DFT results

DFT-HSE06 run on Ge₂N₂O in Cm, substitutional Se on the Ge site, 1-in-12 replacement finished: cell parameter a = 5.744 Å, lattice constant b = 9.463 Å, unit-cell parameter c = 5.118 Å, average nearest-neighbor distance at the 4-coordinate dopant site = 1.929 Å, atomic volume change ΔΩ/Ω0 = -0.158 %
DFT-HSE06 run on HfRhPtIn in I-4m2, (100) surface, 4.2 Å film (remark: doubtful: it includes the strain energy of another functional's geometry) finished: surface formation energy = 1.65 J/m2
DFT-PBEsol run on Ti₇Sn₄ in R3̄m finished: elastic constant C33 = 256.0 GPa, elastic constant C44 = 32.27 GPa, polycrystalline Poisson's ratio ν (Hill average) = 0.356, longitudinal sound velocity vl (polycrystalline) = 4.987 km s⁻¹, isotropic aggregate VS = 2.355 km s⁻¹, ΘD (elastic) = 298.8 K
vdW-DF run on Ta₂Co₃Ni₃Al₄ in I4/mmm (remark: doubtful: it includes the strain energy of another functional's geometry) finished: E_form = -0.43 eV per atom
GAM run on WMo2O6 in P42/mnm finished: density of states within about 0.4 eV of the Fermi energy = 0.380 states/eV per atom
DFT-r2SCAN run on MnFe₆Ni₇ in P4/mmm, substitutional Au on the Ni site (site 2 of 4), 14.3% Au-doped (remark: doubtful) finished: total magnetization of the cell = 24.99 μB
r²SCAN+D4 run on MgZn₅S₅Te in P3m1 finished: calculated maximum gap around the Fermi energy = 0.848 eV, calculated HOMO-LUMO energy gap ΔEHL = 0.848 eV
Stillinger-Weber (force field) run on Cd₃Hg₂SeS₄ in Imm2 finished: volume = 25.5 A^3/atom
mBEEF run on ScGaAl, (001)-oriented film, thickness t ≈ 8 Å (ordered-cell indices), Cd substitution at the outermost Ga sites finished: calculated VBM–CBM gap = 0.00 eV
DFT-r2SCAN run on ScHfZnIn(110) slab in P4mm, 8.9 Å thick finished: work function φ = 3.78 eV
PET-MAD-S 1.6 (machine-learned potential) run on La4PtSeTe2 in Imma finished: ΘD (elastic) = 201.7 K
DFT-r2SCAN run on CaCo2Sb2 in I4/mmm, (100) surface, 8.5 Å film finished: mean NN distance = 2.597 Å, slab thickness d between the centres of the outermost atoms = 7.933 Å, shortest nearest-neighbor distance = 2.490 Å